DFT results

## Al8SbAs7 (space group F-43m), interstitial Ar, an ordered alloy
HSE06 results
shortest Ar–Al separation, defect charge 0: 2.62 Å